Calculated properties

Q: What does HSE06 on r2SCAN geometries give for a Ga atom (bonded to 5 O; 3.90 Å from the defect) at interstitial H (charge +1; as a hydroxyl; nearest metals Zn at 2.2 Å, Ga at 2.4 Å, Zn at 2.6 Å, Zn at 2.7 Å and In at 2.7 Å) in amorphous InGaZnO4 (cooled at 270 K/ps) (remark: such values missed their lab check; a learned potential made the glass)?
A: The ⁷¹Ga quadrupole coupling constant (C_Q) is -18.0 MHz.